Simulation summary

r2SCAN+rVV10 predicts that Ca3Sn2S7 (Ima2) has a distance to the convex hull of 55 meV atom⁻¹, an E<sub>coh</sub> of 4.37 eV atom⁻¹, a ρ<sub>calc</sub> of 3.06 g/cm3 and a SOC-corrected formation energy of -1.446 eV atom⁻¹.
r2SCAN predicts that MgIn2Sn2 (P4/mbm) has an E<sub>f</sub> of 0.07 eV atom⁻¹.
r2SCAN predicts that TbEr(PO<sub>4</sub>)<sub>2</sub> (I-4m2) has an E<sub>f</sub> of -3.32 eV atom⁻¹.
r2SCAN+U shifted to the HSE06 gap predicts that CrV<sub>2</sub>O<sub>6</sub> (C2) has an index of refraction at 55° to the a-axis for a wavelength of 589 nm of 2.25, a principal refractive index at 589 nm (axis inclined 34° to c) of 2.36 and a refractive index n along [010] at λ = 589 nm of 2.40.
r2SCAN+rVV10 gives K<sub>2</sub>PbI<sub>4</sub> (Cmmm) a calculated spin-orbit-corrected direct band-gap energy of 2.81 eV.
r2SCAN predicts that NbCrRuZn (F-43m) has a μ<sub>0M</sub> of 0.60 T and a degree of spin polarisation at the Fermi energy of -30 %.
r2SCAN predicts that ZnAlF<sub>6</sub> (R-3) has a mean atoms-in-molecules (AIM) charge on Zn of 1.73 e, a mean atoms-in-molecules (AIM) charge on Al of 2.64 e and a mean atoms-in-molecules (AIM) charge on F of -0.73 e.
r2SCAN gives La<sub>4</sub>Ni<sub>3</sub>Sn<sub>8</sub> (Pmm2) a plasma frequency ω<sub>p</sub> of 3.42 eV, a root-mean-square Fermi velocity of 4.99 ×10⁵ m/s, a ρ<sub>0</sub> × λ of 22.5 ×10⁻¹⁶ Ω m², a smallest principal plasma frequency of 1.79 eV, a largest principal plasma frequency of 4.13 eV and a resistivity–mean free path product along the best axis of 15.5 ×10⁻¹⁶ Ω m².
r2SCAN+rVV10 gives KNaCdTe<sub>2</sub> (I-4m2) a distance to the convex hull of 46 meV atom⁻¹, an E<sub>coh</sub> of 2.60 eV atom⁻¹, a ρ<sub>calc</sub> of 4.32 g/cm3 and a SOC-corrected formation energy of -0.914 eV atom⁻¹.
r2SCAN+rVV10 gives Na<sub>3</sub>LaCe<sub>2</sub>S<sub>6</sub> (C2/m) a m<sub>h</sub>* along b of 30 m_e and a hole effective mass along the a axis of 30 m_e.
r2SCAN gives BaPtCuGa (R3m) a mean atoms-in-molecules (AIM) charge on Ba of 1.26 e, a mean atoms-in-molecules (AIM) charge on Pt of -1.32 e, a mean atoms-in-molecules (AIM) charge on Cu of -0.19 e and a mean atoms-in-molecules (AIM) charge on Ga of 0.25 e.
r2SCAN predicts that MoAlSb (I4mm) has a color coordinate L* of 78, an a* value of 0.00, a b* coordinate in CIELAB colour space of 2 and a C*<sub>ab</sub> of 2.